Simulation summary

Formula  Symmetry  Functional  Result
spinel magnesium orthogermanate  -  SevenNet-0+D3(BJ) (machine-learned potential)  ΔEf -2.5 eV per atom
ZnHgSeTe  P3m1  B1WC  calculated energy gap 0.3 eV